Computed values

crystal  space group  case  functional  result
rhombohedral Ge2Si3  #160  [11-20]–[0001] shear strain: +1.2%  DFT (PBE)  theoretical Eg (direct) 0.908 eV
orthorhombic Zr3SiO8  #71  -  revPBE  ΔHf -3.0 eV/atom